DFT results

With optB88-vdW//rev-vdW-DF2, we obtain for PF3 adsorbed on Rh(111) precovered with 5.1 P per nm² (1.57 nm² cell) (remark: the same calculation in rev-vdW-DF2 missed its lab check on clean surfaces; the surface itself rearranges; the clean surface's cell may differ in width) a change in adsorption energy from the clean surface (positive if weaker) of 0.36 eV.